trigonal Ba2Au in P-3m1 was studied in r²SCAN+rVV10, where its strain ε of the layer when freed from the bulk equals 0.9 %, its stacking period per layer in the parent crystal equals 7.61 Å and its d_min (interlayer, atom to atom) equals 4.90 Å.